Calculated properties

r2SCAN+U gives Li3CrO4 in P212121 a compression modulus of 67 GPa.

r2SCAN gives Hf5ZrIn6 in Cmmm a 5d-projected electron count per Hf site in the occupied bands of 3.1, an EF-referenced center of mass of the occupied Hf 5d partial DOS of -1.78 eV, a 4d-projected electron count per Zr site in the occupied bands of 3.2, an EF-referenced center of mass of the occupied Zr 4d partial DOS of -1.64 eV, a 5s-projected electron count per In site in the occupied bands of 1.0 and an EF-referenced center of mass of the occupied In 5s partial DOS of -6.35 eV.

HSE06 gives K2TaCl6 in Fm-3m a calculated electronic band gap of 1.2 eV.

r2SCAN predicts that TbCoGa in Pnma has a G-modulus of 35.8 GPa, a modulus of elasticity of 93.7 GPa, a Poisson's coefficient ν of 0.31, a ρ_calc of 9.01 g/cc, a modulus of hydrostatic compression of 80.8 GPa and a Ranganathan–Ostoja-Starzewski anisotropy index of 0.80.

HSE06 gives CuFe2(PO4)3 in R-3c a calculated electronic band gap of 1.1 eV.

r2SCAN gives MgPtGe in F-43m a σ_abs/V for a small spherical nanoparticle in water at λ = 400–700 nm of 41 μm²/μm³ and a σ_abs/V for a small spherical nanoparticle in water at λ = 700–1350 nm of 2.4 μm²/μm³.

r2SCAN+rVV10 gives AgTaCl6 in R-3 an avg. Bader vol. (Ag) of 18.8 Å^3, an avg. Bader vol. (Ta) of 10.8 Å^3 and an avg. Bader vol. (Cl) of 27.1 Å^3.

r2SCAN+SOC predicts that Na2TlAcBr6 in R3 has a r2SCAN Eg w/ SOC of 4.12 eV.

r2SCAN+U predicts that Fe2OF3 in Pmn21 has an E_form of -2.3 eV/atom.

r2SCAN gives BaMnCm2S5 in I4/mcm an E(VB) − E(VB−1) in the spin channel of the valence-band maximum of 0.00 eV.

r2SCAN gives YPd2Au6 in C2/m an interband contribution to ε2 at 3 eV of 12 and an interband contribution to ε2 at 5 eV of 6.5.

r2SCAN gives NaYAs2O7 in C2 a dNN(As–O) of 1.66 Å, a dNN(Y–O) of 2.21 Å and a dNN(Na–O) of 2.34 Å.

r2SCAN+rVV10 predicts that CsSeS in P-1 has a 5p-projected electron count per Cs site in the occupied bands of 6.0, an occupied Cs 5p band center relative to the valence band maximum of -8.51 eV, a 4p-projected electron count per Se site in the occupied bands of 4.2, an occupied Se 4p band center relative to the valence band maximum of -3.50 eV, a 3p-projected electron count per S site in the occupied bands of 4.7 and an occupied S 3p band center relative to the valence band maximum of -2.36 eV.

r2SCAN predicts that LaMgGa in P-62m has an interband contribution to ε2 at 3 eV of 11 and an interband contribution to ε2 at 5 eV of 8.0.

r2SCAN+rVV10 gives C7H6N2O3S2 in C2/c an average C Bader charge of 0.18 e, an average H Bader charge of 0.32 e, an average O Bader charge of -1.41 e, an average N Bader charge of -1.35 e and an average S Bader charge of 1.88 e.

HSE06 predicts that C10H8CaCuO11 in C2/c has a calculated smallest direct gap of 4.02 eV.

r2SCAN gives SrZnPdF6 in P312 a Pd local moment of 1.43 μB and a F local moment of 0.07 μB.

r2SCAN predicts that PtAu2In4 in P-1 has a σ_abs/V for a small spherical nanoparticle in water at λ = 400–700 nm of 15 μm²/μm³ and a σ_abs/V for a small spherical nanoparticle in water at λ = 700–1350 nm of 3.6 μm²/μm³.

r2SCAN gives HfPd14Cu in P4/mmm an E_form of -0.2 eV/atom.

HSE06 gives ordered Sr2FeW0.5Mo0.5O6 in P-1 a calculated electronic band gap of 0.3 eV.

r2SCAN predicts that FrIn5S8 in C2/m has a 5s-projected electron count per In site in the occupied bands of 0.9, an occupied In 5s band center relative to the valence band maximum of -5.48 eV, a 5p-projected electron count per In site in the occupied bands of 1.5, a 3p-projected electron count per S site in the occupied bands of 4.7 and an occupied S 3p band center relative to the valence band maximum of -1.79 eV.

r2SCAN+rVV10 gives ordered K0.5Li0.5AlCl4 in R-3 an electron DOS mass mde of 0.44 mₑ, a conduction band effective density of states Nc at 300 K of 7.3e+18 cm^-3, a ΔE to next CB of 1.10 eV, a hole effective mass mh* of 8.4 mₑ, a m*_DOS,h of 18 mₑ and a valence-band effective DOS at 300 K of 1.9e+21 cm^-3.

r2SCAN+rVV10 shifted to the HSE06 gap gives Ba2CdBiSb in Cmc2_1 a long-wavelength index of refraction of 3.35, an electronic contribution to the dielectric constant of 11.2, a real refractive index (589 nm) of 4.18, a long-wavelength refractive-index anisotropy of 0.047, a birefringence Δn at 589 nm of 0.265 and an energy at which direct absorption first reaches 1 per micrometre of 0.97 eV.

r2SCAN gives GdPt2Sn in P6_3/mmc a G-modulus of 51.3 GPa, a modulus of elasticity of 137 GPa, a Poisson's coefficient ν of 0.33, a ρ_calc of 13.5 g/cc, a modulus of hydrostatic compression of 136 GPa and a Ranganathan–Ostoja-Starzewski anisotropy index of 0.10.